First-principles data

Al4ZrTi2O12 (space group R-3) by SevenNet-l3i5 (machine-learned potential) -> V/N 10 Å3/atom
LiCrSe2 (10-10) surface (space group P-3m1), 9.5 Å film by DFT-HSE06 -> average nearest-neighbor distance 2.538 Å, height difference between the highest and lowest nuclei in the film 8.375 Å, shortest nearest-neighbor distance 2.449 Å
Ga2Si2O7 (010) surface (space group P2_1/c), 4.7 Å film by DFT-HSE06 -> calculated lowest direct band-gap energy E_dir 4.304 eV
Hf2TiV2S10 (space group P-3m1), neutral S monovacancy (site 2 of 5), 45-atom cell, from the pure elements by DFT-HSE06 (remark: doubtful: it includes the strain energy of another functional's geometry) -> defect formation energy 1.8 eV
CaTiO3 (10-11) surface (space group R-3), 17.4 Å film by DFT-r2SCAN -> ionization potential 5.2 eV
Cs2NiCl5 (space group I4mm) by SevenNet-l3i5+D3(BJ) (machine-learned potential) -> modulus of rigidity (Hill average) 4.77 GPa, aggregate Young's modulus Y (VRH) 12.70 GPa, stiffness matrix element C11 17.75 GPa, stiffness matrix element C12 7.28 GPa, stiffness matrix element C13 10.98 GPa, stiffness matrix element C33 19.75 GPa
Ga3NPAs (space group Imm2), (100) surface, 7.4 Å film by DFT-HSE06 -> electron affinity χ 4.4 eV
MnAl (space group Pm-3m), Co on the Mn site, 1 in 16 by DFT-r2SCAN -> density of electronic states g(E) within roughly 0.4 eV on either side of the Fermi level 0.512 states/eV per atom, spin polarization around the Fermi energy -35.23 %, net spin magnetic moment per cell 49.27 Bohr magnetons, highest spin magnetic moment among all atomic sites 3.425 Bohr magnetons
GaB5P6 (space group P3m1) by DFT-r2SCAN -> enthalpy of formation -0.3 eV per atom
InGaS2Se (space group Cmc21), sheet, 2 layers by HSE06+D3 -> ionization potential 7.1 eV
VFeCo4B8 (space group C2/m) by PET-OMat-S (machine-learned potential) -> B0 285 GPa
Hf2ZrRhAu2Al3 (space group Amm2) by vdW-DF3-opt1 (remark: doubtful: it includes the strain energy of another functional's geometry) -> enthalpy of formation -0.7 eV per atom
MnFe (11-20) surface (space group P-6m2), 6.1 Å film by DFT-PBEsol (remark: doubtful) -> average nearest-neighbor distance 2.365 Å, height difference between the highest and lowest nuclei in the film 4.971 Å, shortest nearest-neighbor distance 2.342 Å
Ca2Rh (100) surface (space group I4/mcm), 10.4 Å film by PET-MAD-S 1.6 (machine-learned potential) -> specific surface energy 0.6 J/m2
W5Mo3 (space group R32) by MACE-MPA-0 (machine-learned potential) -> B0 260 GPa
YPdGe2 (space group C2/m), Ni on the Pd site, 1 in 8 by DFT-r2SCAN -> average distance from the dopant site to its 5 nearest neighbors 2.393 Å
Pb7S5SeTe (space group Cm) by DFT-HSE06 -> calculated maximum gap around the Fermi energy 0.846 eV, calculated ε(lowest unoccupied) − ε(highest occupied) 0.846 eV
MnAlSi (space group I4mm), Ge substituting for Si, 1 in 16 by N12-SX -> calculated maximum gap around the Fermi energy 2.128 eV, calculated ε(lowest unoccupied) − ε(highest occupied) 2.128 eV
La2Ir3PtSn4 (space group P-4m2), neutral Ir monovacancy (5-fold site), 30-atom cell, from the pure elements by DFT-PBEsol -> defect formation energy 0.7 eV
ordered Cu2Sn0.5Si0.5SeTe2 (space group Cm) by DFT-r2SCAN -> density of electronic states g(E) within roughly 0.4 eV on either side of the Fermi level 0.221 states/eV per atom, enthalpy of mixing ΔH_mix from the Cmc21 end members Cu2SiSeTe2 and Cu2SnSeTe2 2.055 meV per atom
TaIrNiZn (100) surface (space group I-4m2), 7.8 Å film by DFT-PBEsol -> vacuum work function 4.8 eV
zeta′-Au5Sn, Fe on the Au site (next to 9 Au and 3 Sn), 1 in 20 by PBEsol+DMFT -> largest paramagnetic-state d-shell local moment at long times 2.807 Bohr magnetons, largest instantaneous d-shell moment m_inst 2.885 Bohr magnetons
BaRh2B2 (space group I4/mmm), (101) surface, 3.7 Å film by DFT-r2SCAN (remark: doubtful) -> density of electronic states g(E) within roughly 0.2 eV on either side of the Fermi level 0.578 states/eV per atom
Ta2Mo5C3N4 (space group P-6m2) by DFT-HSE06 -> density of electronic states g(E) within roughly 0.4 eV on either side of the Fermi level 0.314 states/eV per atom